## Tl2W3MoO12 (C2/m)
r2SCAN+U results
Mo-projected spin moment magnitude from a calculation with spin-orbit coupling: 1.06 μ_B
net spin magnetisation including spin-orbit coupling: 1.99 μB per formula unit

## V12Rh3Si (Pmmm)
r2SCAN results
closest V–V contact distance: 2.30 Å
minimum vanadium–silicon bond distance d_min: 2.60 Å
minimum vanadium–rhodium bond distance d_min: 2.62 Å

## CaScAgAu (P4mm)
r2SCAN results
CIE L*: 76
CIELAB red-green coordinate a*: 5
CIE 1976 b* coordinate: 13
C* value in CIELAB color space: 14

## PbWO3(SeO3) (P-1)
HSE06 results
calculated direct band gap: 4.03 eV
calculated Eg^SOC: 3.72 eV
calculated lowest direct bandgap including spin-orbit interaction: 3.89 eV

## NpSeBr9 (P21/m)
r2SCAN+rVV10 results
minimum selenium–bromine bond distance d_min: 2.35 Å
minimum neptunium–bromine bond distance d_min: 2.63 Å

## TlAgSbBr6 (P-31c)
r2SCAN+rVV10 results
CIE L*: 49
CIELAB red-green coordinate a*: -2
CIE 1976 b* coordinate: -5
C* value in CIELAB color space: 6

## Sc4O3N (Pm-3m)
r2SCAN results
minimum scandium–nitrogen bond distance d_min: 2.23 Å
minimum scandium–oxygen bond distance d_min: 2.23 Å

## Ni7GeSb2P2 (I4/mmm)
r2SCAN results
partial DOS of Ni 3d states at EF per eV and Ni atom: 0.41
partial DOS of Ge 4s states at EF per eV and Ge atom: 0.022
partial DOS of Ge 4p states at EF per eV and Ge atom: 0.25
partial DOS of Sb 5s states at EF per eV and Sb atom: 0.079
partial DOS of Sb 5p states at EF per eV and Sb atom: 0.34
partial DOS of P 3p states at EF per eV and P atom: 0.30